* Ir₂Si in Pnma, arsenic substitutional on silicon, substituted fraction x = 1/8: DFT-r2SCAN average DOS within approximately ±0.4 eV of the Fermi level 0.481 states/eV per atom